Simulation summary

When the etch step (*O)2SiF2 + H2O(g) + H2O(g) → (*O)SiF2(OH) + *OH + H2O(g) (H2O breaking the Si-O back bond, with a second H2O as the proton's relay; once the site has reacted with 1 HF) on (101) surface of α-cristobalite SiO2 with a single-silanol density of 4.9 nm⁻² (periodic slab with a lateral area of 1.63 nm²) is calculated with r²SCAN+rVV10, the post-reaction outward dipole of the simulation cell minus that of the pre-reaction surface (any gas-phase product excluded) is 0.20 e Å. We ran r²SCAN+rVV10 on the etch step (*Si)2(*SiH)SiF + HF(g) → (*Si)2SiF2 + *SiH2 (HF breaking the Si-Si dimer bond; biaxially strained by +2%) on hydrogen-passivated Si(100)-2×1 surface with one hydrogen atom on each dimer atom (periodic slab with a lateral area of 1.23 nm²) and found that its change in surface-normal dipole per cell at the TS vs. the pre-reaction surface (outward positive) is 0.08 e Å, its Hirshfeld charge on the reacting F atom at the transition state is -0.10 e, its Hirshfeld charge on the reacting H atom at the transition state is 0.10 e and its change in surface-normal dipole per cell with products adsorbed vs. the pre-reaction surface (outward positive) is -0.01 e Å. We ran r²SCAN+rVV10 on the etch step (*N)2(*NH)Si(OH) + HF(g) → (*N)2(*NH)SiF + H2O(g) (HF replacing OH, with a neighbouring group of the surface as the proton's relay) on (0001)-oriented β-Si3N4 covered by OH and NH species at respective areal densities of 6.0 and 6.0 per nm² (periodic slab with a lateral area of 1.50 nm²) (remark: the saddle covers only a later part of the step; the surface is metastable, as it has a lower form) and found that its change in surface-normal dipole per cell at the TS vs. the pre-reaction surface (outward positive) is 0.14 e Å. When the etch step Br2(g) → 2 Br (each on 1 Ge) (Br2 breaking its Br-Br bond) on bare Ge(100), with buckled dimers (p(2×2)) (1.28 nm² cell) is calculated with r²SCAN+rVV10, the change in surface-normal dipole per cell with products adsorbed vs. the pre-reaction surface (outward positive) is -0.37 e Å.